Computed values

* ZnO in P42/mnm: DFT (r2SCAN) hydrostatic pressure coefficient of the energy gap 12.9 meV/GPa, calculated dE_g/d ln V -1.71 eV, calculated direct-gap volume deformation potential aV -1.71 eV, bulk modulus 133 GPa; vs experiment: ZnO (wurtzite, P63mc): pressure slope of the gap 25 meV/GPa (direct gap); ZnO (zincite, P63mc): bulk modulus 141.1 GPa (adiabatic)
* Rb2SnCl6 in Fm-3m: r²SCAN+rVV10 hydrostatic pressure coefficient of the energy gap -86.4 meV/GPa, calculated dE_g/d ln V 1.58 eV, calculated direct-gap volume deformation potential aV 1.58 eV, bulk modulus 18.2 GPa
* orthorhombic S3 Ta1 Tl1 in Pnma, no. 62: DFT (r2SCAN) hydrostatic pressure coefficient of the energy gap -138 meV/GPa, calculated dE_g/d ln V 4.40 eV, calculated direct-gap volume deformation potential aV 4.28 eV, bulk modulus 31.9 GPa
* orthorhombic VSb (vanadium antimonide) in Pnma, no. 62: DFT (r2SCAN) hydrostatic pressure coefficient of the energy gap -5.7 meV/GPa, calculated dE_g/d ln V 0.45 eV, calculated direct-gap volume deformation potential aV 0.20 eV, logarithmic volume derivative of the magnetic moment 0.72, bulk modulus 78.5 GPa
* Ba3InAs3 in Pnma: r²SCAN+rVV10 hydrostatic pressure coefficient of the energy gap -23.9 meV/GPa, calculated dE_g/d ln V 0.81 eV, calculated direct-gap volume deformation potential aV 0.81 eV, bulk modulus 34.1 GPa
* monoclinic Ir1 K2 Na2 O4 in P2_1/c, no. 14: DFT (r2SCAN) hydrostatic pressure coefficient of the energy gap -13.2 meV/GPa, calculated dE_g/d ln V 0.67 eV, calculated direct-gap volume deformation potential aV 0.68 eV, logarithmic volume derivative of the magnetic moment 0.07, bulk modulus 51.0 GPa
* monoclinic Al2 Mn1 S2 Se2 in C2, no. 5: DFT (r2SCAN) hydrostatic pressure coefficient of the energy gap -35.0 meV/GPa, calculated dE_g/d ln V 1.48 eV, calculated direct-gap volume deformation potential aV 2.75 eV, logarithmic volume derivative of the magnetic moment 0.04, bulk modulus 42.3 GPa
* triclinic C10H8F3NO in P-1, no. 2: r²SCAN+rVV10 hydrostatic pressure coefficient of the energy gap -118 meV/GPa, calculated dE_g/d ln V 1.33 eV, calculated direct-gap volume deformation potential aV 1.33 eV, bulk modulus 11.2 GPa
* tetragonal Ag2 F11 Sr1 in I4/mcm, no. 140: DFT (r2SCAN) hydrostatic pressure coefficient of the energy gap -20.9 meV/GPa, calculated dE_g/d ln V 0.92 eV, calculated direct-gap volume deformation potential aV 0.82 eV, logarithmic volume derivative of the magnetic moment 0.43, bulk modulus 44.0 GPa
* tetragonal Cu2 Fe1 S4 Si1 in I-42m, no. 121: DFT (r2SCAN) hydrostatic pressure coefficient of the energy gap -9.2 meV/GPa, calculated dE_g/d ln V 0.80 eV, calculated direct-gap volume deformation potential aV 0.95 eV, logarithmic volume derivative of the magnetic moment 0.13, bulk modulus 86.8 GPa
* Ba3NbO6 in P1: DFT (r2SCAN) hydrostatic pressure coefficient of the energy gap -5.5 meV/GPa, calculated dE_g/d ln V 0.45 eV, calculated direct-gap volume deformation potential aV -1.49 eV, logarithmic volume derivative of the magnetic moment 0.08, bulk modulus 81.8 GPa
* monoclinic Ca2 Fe1 O6 Sb1 in P2_1/m, no. 11: r²SCAN+U hydrostatic pressure coefficient of the energy gap 3.9 meV/GPa, calculated dE_g/d ln V -0.65 eV, calculated direct-gap volume deformation potential aV -0.65 eV, logarithmic volume derivative of the magnetic moment 0.02, bulk modulus 166 GPa
* monoclinic Ni1 Pd1 Sn2 Ti2 in Pm, no. 6: DFT (r2SCAN) hydrostatic pressure coefficient of the energy gap 1.4 meV/GPa, calculated dE_g/d ln V -0.19 eV, calculated direct-gap volume deformation potential aV -0.35 eV, bulk modulus 134 GPa
* monoclinic Bi2 O6 Te1 in P2_1/c, no. 14: DFT (r2SCAN) hydrostatic pressure coefficient of the energy gap 0.9 meV/GPa, calculated dE_g/d ln V -0.03 eV, calculated direct-gap volume deformation potential aV -0.32 eV, bulk modulus 28.4 GPa
* orthorhombic Cl8 Cr1 Li5 in Cmmm, no. 65: r²SCAN+U hydrostatic pressure coefficient of the energy gap -8.3 meV/GPa, calculated dE_g/d ln V 0.21 eV, calculated direct-gap volume deformation potential aV 0.09 eV, logarithmic volume derivative of the magnetic moment 0.05, bulk modulus 25.7 GPa
* monoclinic Co1 Mg2 O8 Ta2 in C2/c, no. 15: r²SCAN+U hydrostatic pressure coefficient of the energy gap -14.8 meV/GPa, calculated dE_g/d ln V 2.27 eV, calculated direct-gap volume deformation potential aV 2.07 eV, logarithmic volume derivative of the magnetic moment -0.02, bulk modulus 153 GPa
* C24H20BNa in I-42m: r²SCAN+rVV10 hydrostatic pressure coefficient of the energy gap -131 meV/GPa, calculated dE_g/d ln V 1.48 eV, calculated direct-gap volume deformation potential aV 1.25 eV, bulk modulus 11.3 GPa
* monoclinic Eu1 P1 Se3 in P2_1/c, no. 14: r²SCAN+rVV10 hydrostatic pressure coefficient of the energy gap -23.8 meV/GPa, calculated dE_g/d ln V 0.84 eV, calculated direct-gap volume deformation potential aV 0.77 eV, logarithmic volume derivative of the magnetic moment 0.01, bulk modulus 35.5 GPa
* orthorhombic Li2 Mn2 Ni1 O6 in Cmce, no. 64: r²SCAN+U hydrostatic pressure coefficient of the energy gap 18.9 meV/GPa, calculated dE_g/d ln V -1.92 eV, calculated direct-gap volume deformation potential aV -1.28 eV, logarithmic volume derivative of the magnetic moment 0.32, bulk modulus 101 GPa
* orthorhombic F2 Na4 Ni1 O7 P2 in Imma, no. 74: r²SCAN+U hydrostatic pressure coefficient of the energy gap 25.1 meV/GPa, calculated dE_g/d ln V -1.45 eV, calculated direct-gap volume deformation potential aV -1.49 eV, logarithmic volume derivative of the magnetic moment 0.00, bulk modulus 57.8 GPa
* tetragonal Ca1 Co1 N1 in P4/mmm, no. 123: DFT (r2SCAN) hydrostatic pressure coefficient of the energy gap -38.8 meV/GPa, calculated dE_g/d ln V 3.64 eV, calculated direct-gap volume deformation potential aV 3.43 eV, logarithmic volume derivative of the magnetic moment 0.60, bulk modulus 93.9 GPa
* wurtz-stannite Ag2MnSnS4: DFT (r2SCAN) hydrostatic pressure coefficient of the energy gap 16.0 meV/GPa, calculated dE_g/d ln V -0.89 eV, calculated direct-gap volume deformation potential aV -0.89 eV, logarithmic volume derivative of the magnetic moment 0.07, bulk modulus 55.8 GPa
* triclinic C4H6FKN2O6S in P-1, no. 2: r²SCAN+rVV10 hydrostatic pressure coefficient of the energy gap -23.3 meV/GPa, calculated dE_g/d ln V 0.52 eV, calculated direct-gap volume deformation potential aV 0.22 eV, bulk modulus 22.1 GPa
* RbLaW2O8 in C2/m: DFT (r2SCAN) hydrostatic pressure coefficient of the energy gap 14.1 meV/GPa, calculated dE_g/d ln V -1.31 eV, calculated direct-gap volume deformation potential aV -0.96 eV, bulk modulus 93.0 GPa